Crystal & Space group & Case & Functional & Remark & Result \\
\hline
triclinic Ca$_5$Ge$_3$O$_{11}$ & P$\bar{1}$ & interstitial Ge & r²SCAN with HSE06 band edges & further charges may be stable & zero-phonon energy for electron capture at a centre of charge +4 3.16 eV; Franck–Condon shift for electron capture at charge +4 1.75 eV; average phonon energy ⟨ħω⟩ for electron trapping at a defect of charge +4 31 meV; S (Huang–Rhys, lower bound) for e⁻ capture at q = +4 56.3; classical energy barrier to non-radiative electron capture by the defect in charge state +4 0.28 eV; luminescence peak if a centre of charge +4 captures an electron radiatively 1.41 eV \\
(10$\bar{1}$)-oriented monoclinic La$_2$SiO$_5$ surface & P2$_1$/c & outermost layer O, subsurface O and La & DFT (r2SCAN) & - & surface energy γ 0.71 J m-2 \\
monoclinic Al$_7$BN$_8$ & Cm & substitutional C impurity at the N site, Wyckoff site 2a, x = 0.42, y = 0, z = 0.67 & hybrid DFT (HSE06) & - & (3+/2+) thermodynamic transition level above the valence band edge 0.71 eV; (3+/2+) thermodynamic transition level below the conduction band edge 4.34 eV; (2+/+) thermodynamic transition level above the valence band edge 1.17 eV; (2+/+) thermodynamic transition level below the conduction band edge 3.89 eV; (+/0) thermodynamic transition level above the valence band edge 1.36 eV; (+/0) thermodynamic transition level below the conduction band edge 3.70 eV \\
β-Ga$_2$O$_3$ & C2/m & defect pair of a vacancy on the Ga sublattice and a substitutional N impurity at the O site & hybrid DFT (HSE06) & N_O–v_Ga can rearrange into a lower defect; shallow levels aren't counted & most positive stable net charge 4 e \\
rhombohedral InBr$_3$ & R$\bar{3}$ & substitutional S impurity at the Br site, growth conditions giving the lowest defect formation energy & r²SCAN+rVV10 with HSE06 band edges & - & formation energy (E$_F$ = E$_g$/2) 1.58 eV \\
(010)-oriented orthorhombic SbN$_2$F$_5$ surface & Immm & outermost layer 2 F, subsurface N, from the bulk band edges & r²SCAN+rVV10 & - & ionization potential (IP) 10.94 eV \\
rhombohedral Sb$_2$TeSe$_2$ & R3m & Te on the Se site, Wyckoff position 3a at (0, 0, 0.83), chemical potentials most favourable to the defect & r²SCAN+rVV10 with HSE06 band edges & - & formation energy (E$_F$ = E$_g$/2) -0.04 eV \\
MoS2 & P63/mmc & Ta on Mo's site & r²SCAN+rVV10 with HSE06 band edges & further charges may be stable; The perfect crystal gains by a distortion that a defect or a carrier set off in another calculation, so it is probably unstable at 0 K, and these numbers are for the undistorted form & zero-phonon energy for electron capture at a centre of charge 0 1.29 eV; Franck–Condon shift for electron capture at charge 0 0.02 eV; luminescence peak if a centre of charge 0 captures an electron radiatively 1.27 eV; photoluminescence linewidth at room temperature for recombination of a conduction-band electron with the defect in charge state 0 0.07 eV \\
(310)-oriented tetragonal Ti$_2$In$_5$ surface & P4/mbm & outermost layer In, subsurface Ti & DFT (r2SCAN) & - & E$_{vac}$ − E$_F$ 4.16 eV \\
(100)-oriented tetragonal SrLaCrO$_4$ surface & I4mm & outermost layer SrLaCrO$_4$, subsurface SrLaCrO$_4$ & r²SCAN+U & - & surface energy γ 1.30 J m-2 \\
(110)-oriented Bi$_2$Pt$_2$O$_7$ pyrochlore surface & - & outermost layer BiPtO$_3$, subsurface 2 O, from the bulk band edges & DFT (r2SCAN) & - & ionization potential (IP) 5.19 eV \\
tetragonal Ag$_2$CdSiTe$_4$ & I$\bar{4}$2m & Ag on the Cd site, growth conditions giving the lowest defect formation energy & r²SCAN+rVV10 with HSE06 band edges & - & defect formation energy of the 0 charge state for E$_F$ at the valence band edge 0.47 eV; defect formation energy of the -1 charge state for E$_F$ at the valence band edge 0.51 eV \\